Computed values

Within HSE06@PBE, a thin (100)-oriented layer of hafnium(IV) oxide (approximately 10 Å thick, with Se on the outermost O sites) is found to have an electron affinity χ of 4.5 eV.
Within HSEsol, the (112̄0) surface plane of hexagonal LaAgO₂ (P6₃/mmc) (9.6-Å-thick slab) is found to have an electron affinity χ of 1.4 eV.
The (0 1 0) surface plane of orthorhombic zirconium orthogermanate (Cmmm) (6.7-Å-thick slab) was studied in r2SCAN, where its electron affinity χ equals 5.4 eV.
Within HSE06@PBE, the (111) surface of PbF2 (Fm-3m) (10.2 Å film) is found to have an electron affinity χ of 2.1 eV.
Within LDA, an atomically thin sheet of epsilon-gallium monotelluride (1L nanosheet) is found to have an electron affinity χ of 4.0 eV.
Within LDA, a sheet of MoSeTe (P63mc) (2 layers) (remark: doubtful) is found to have an electron affinity χ of 4.9 eV.
An atomically thin sheet of monoclinic WMoS₂Se₂ (Pm) (2-layer slab) was studied in MS2 (remark: doubtful), where its electron affinity χ equals 3.6 eV.
The (112̄0) surface plane of trigonal ordered CdSe₀.₅Te₀.₅ (P3m1) (8.9-Å-thick slab) was studied in PBEsol, where its electron affinity χ equals 4.1 eV.
Within HSE06, the (112̄0) surface plane of trigonal Ga₂AlN₃ (P3m1) (4.8-Å-thick slab) is found to have an electron affinity χ of 3.8 eV.
Within HSE06@PBE, the (112̄0) surface plane of trigonal ordered Mg₀.₅Zn₀.₅Te (P3m1) (8.8-Å-thick slab) is found to have an electron affinity χ of 3.0 eV.
As measured, MgO (Fm-3m) has an electron affinity of 1 eV. The (0001) surface plane of h-magnesium monoxide (12.7-Å-thick slab) was studied in r2SCAN, where its electron affinity χ equals 1.9 eV.
Within PBE, an atomically thin sheet of gallium monoselenide is found to have an electron affinity χ of 4.0 eV.